First-principles data

[PBEsol] RhNiAgTi3 [Amm2]: D(E) averaged from about 0.2 eV below to about 0.2 eV above EF = 1.294 states/eV per atom